Within r²SCAN, an O vacancy in a stack of amorphous HfO2 between Pt(111) electrodes (7.9 Å from the electrode's outer plane at interface 2, in the amorphous HfO2, at a site bonded to 3 Hf, 9.9×10¹³ per cm²) (remark: one site in one model) is found to have a defect charge state in electronic equilibrium with the electrode of 2 e, a ΔN_Bader of the electrode due to the defect (positive for electrons gained) of 0.87 and a nearest Hf-Hf distance spanning the vacancy of 3.42 Å.
Within HSE, F in place of O in a stack of (010) monoclinic HfO2 between (001) TiN electrodes (7.3 Å from the electrode's outer plane at interface 1, in the monoclinic HfO2, at a site bonded to 3 Hf, 9.4×10¹³ per cm²) (remark: one site in one model) is found to have a defect charge state in electronic equilibrium with the electrode of 1 e, a ΔN_Bader of the electrode due to the defect (positive for electrons gained) of 0.46, a closest-neighbor bond length of the F atom, to Hf of 2.15 Å and a Bader charge on F of -0.82 e.